Computed values

PBE+D3 predicts that Mg2O3Zn (P-3m1) (-3% [0001] uniaxial strain) has a strain energy of 7.971 meV atom⁻¹ and an axial stress under uniaxial loading (tensile positive) of -8.645 GPa.
PET-OMAD-S (machine-learned potential) gives CSi3 (P3m1) (under +3.6% shear between [0001] and [1-100]) a strain energy of 4.163 meV atom⁻¹ and a τ_shear of 2.498 GPa.
TPSS gives HgS2Zn (P3m1) (-3% isotropic strain within the (0001) plane) a strain energy of 15.36 meV atom⁻¹ and an average of the two in-plane principal stresses (tension taken as positive) of -2.852 GPa.
GFN1-xTB (tight binding) predicts that Ga2Al2P3As (Amm2) (-2.4% uniaxial strain along [010]) has a strain energy of 3.838 meV atom⁻¹ and an axial stress under uniaxial loading (tensile positive) of -2.421 GPa.
PBEsol predicts that Cd2SSe (P3m1) (+0.75% [0001] uniaxial strain) has a strain energy of 0.258 meV atom⁻¹ and an axial stress under uniaxial loading (tensile positive) of 0.484 GPa.
PET-OMat-S (machine-learned potential) gives AsIn5Sb4 (R3m) (-1.5% [0001] uniaxial strain) a strain energy of 1.697 meV atom⁻¹ and an axial stress under uniaxial loading (tensile positive) of -1.005 GPa.
PBEsol predicts that HfSe8Sn2Zr (C2) (-2% isotropic strain within the (010) plane) has a strain energy of 1.125 meV atom⁻¹ and an average of the two in-plane principal stresses (tension taken as positive) of -0.254 GPa.
PBE+D3(BJ) predicts that AlGa2NP2 (P3m1) (-1.5% isotropic strain within the (11-20) plane) has a strain energy of 5.053 meV atom⁻¹ and an average of the two in-plane principal stresses (tension taken as positive) of -3.146 GPa.
CHGNet 0.3.0 (machine-learned potential) predicts that hexagonal MoP (-0.75% isotropic strain within the (0001) plane) has a strain energy of 0.759 meV atom⁻¹ and an average of the two in-plane principal stresses (tension taken as positive) of -1.193 GPa.
SevenNet-0 (machine-learned potential) gives 19H-SiC (P3m1) (+1% biaxial strain in the (10-10) plane, other dimensions held) a strain energy of 3.194 meV atom⁻¹ and an average of the two in-plane principal stresses (tension taken as positive) of 4.774 GPa.
PET-OMat-S (machine-learned potential) predicts that CrTi3ZrN5 (I4mm) (-0.8% biaxial strain in the (001) plane) has a strain energy of 2.273 meV atom⁻¹ and an average of the two in-plane principal stresses (tension taken as positive) of -4.574 GPa.
Tersoff (force field) predicts that GeSi (P-3m1) (-1.2% isotropic strain within the (0001) plane) has a strain energy of 3.905 meV atom⁻¹ and an average of the two in-plane principal stresses (tension taken as positive) of -2.489 GPa.
rigid-ion Morse (force field) gives MgNi3O4 (R-3m) (+2.4% (11-20) biaxial strain, out-of-plane dimension fixed) a strain energy of 13.87 meV atom⁻¹ and an average of the two in-plane principal stresses (tension taken as positive) of 9.390 GPa.
PBE predicts that InNbO6Pb2 (Amm2) (-2% isotropic strain within the (100) plane) has a strain energy of 4.757 meV atom⁻¹ and an average of the two in-plane principal stresses (tension taken as positive) of -2.432 GPa.
MACE-MPA-0 (machine-learned potential) gives N2S2SiV2 (P-6m2) (-2.4% isotropic strain within the (0001) plane) a strain energy of 17.07 meV atom⁻¹ and an average of the two in-plane principal stresses (tension taken as positive) of -10.25 GPa.
PBE+D3(BJ) predicts that Hf2S6Zr (R-3) (-1% isotropic strain within the (0001) plane) has a strain energy of 2.435 meV atom⁻¹ and an average of the two in-plane principal stresses (tension taken as positive) of -1.735 GPa.
GFN1-xTB (tight binding) gives MoN4Ti2V (Cm) (+3.6% (010) biaxial strain, out-of-plane dimension fixed) a strain energy of 31.68 meV atom⁻¹ and an average of the two in-plane principal stresses (tension taken as positive) of 13.52 GPa.
PBE gives a sheet of BiSb3Se2Te4 (+0.5% biaxial strain in its plane) a strain energy of 0.329 meV atom⁻¹ and an avg. in-plane σ2D (tension > 0) of 0.363 N/m.
PET-MAD-S 1.6 (machine-learned potential) predicts that AlHf2Zr (Pmm2) (-0.8% isotropic strain within the (010) plane) has a strain energy of 1.693 meV atom⁻¹ and an average of the two in-plane principal stresses (tension taken as positive) of -1.539 GPa.
PBE gives BaO5Ti2 (C2/m) (+3% (001) biaxial strain, out-of-plane dimension fixed) (remark: doubtful) a strain energy of 22.35 meV atom⁻¹.
PET-MAD-S 1.6+D3(BJ) (machine-learned potential) gives AlTaO4 (C2/m) (+1.5% biaxial strain in the (001) plane, other dimensions held) a strain energy of 7.392 meV atom⁻¹ and an average of the two in-plane principal stresses (tension taken as positive) of 6.519 GPa.
PBE predicts that SnGeSiN4 (Pm) (-1.5% biaxial strain in the (100) plane) has a strain energy of 4.478 meV atom⁻¹ and an average of the two in-plane principal stresses (tension taken as positive) of -3.567 GPa.
revPBE+D3(BJ) gives hexagonal Cl3La (+1.2% isotropic strain within the (0001) plane) a strain energy of 0.965 meV atom⁻¹ and an average of the two in-plane principal stresses (tension taken as positive) of 0.487 GPa.
rigid-ion Morse (force field) predicts that HT-clinoenstatite MgO3Si (+2% strain along the [001] axis, no transverse cell relaxation) has a strain energy of 3.315 meV atom⁻¹ and an axial stress under uniaxial loading (tensile positive) of 4.760 GPa.
r2SCAN predicts that NbTaW2 (P2/m) (-2.4% isotropic strain within the (001) plane) (remark: doubtful) has a strain energy of 16.95 meV atom⁻¹.
SevenNet-l3i5 (machine-learned potential) predicts that MgZnO2 (Pmn21) (+1% biaxial strain in the (001) plane, other dimensions held) has a strain energy of 2.050 meV atom⁻¹ and an average of the two in-plane principal stresses (tension taken as positive) of 2.505 GPa.
PET-OMat-S (machine-learned potential) predicts that CdHgSTe (P2) (+3% isotropic strain within the (100) plane) has a strain energy of 9.057 meV atom⁻¹ and an average of the two in-plane principal stresses (tension taken as positive) of 1.603 GPa.
PET-OMAD-S (machine-learned potential) predicts that a two-dimensional crystal of PdS4Se2Ta2 (+2% equibiaxial in-plane strain) has a strain energy of 8.366 meV atom⁻¹ and an avg. in-plane σ2D (tension > 0) of 1.951 N/m.
SevenNet-l3i5 (machine-learned potential) predicts that GeO2S2Si (C2) (under +0.75% shear between [010] and [100]) has a strain energy of 0.120 meV atom⁻¹ and a τ_shear of 0.261 GPa.
GFN1-xTB (tight binding) gives AlGa5P6 (P3m1) (-1% [1-100] uniaxial strain) a strain energy of 0.724 meV atom⁻¹ and an axial stress under uniaxial loading (tensile positive) of -1.048 GPa.
PBEsol predicts that NbO5Ta (P2/m) (under +3.38% shear between [010] and [100]) has a strain energy of 1.564 meV atom⁻¹ and a τ_shear of 1.959 GPa.
PBE gives B1 PbS (-0.5% isotropic strain within the (001) plane) a strain energy of 0.610 meV atom⁻¹ and an average of the two in-plane principal stresses (tension taken as positive) of -0.708 GPa.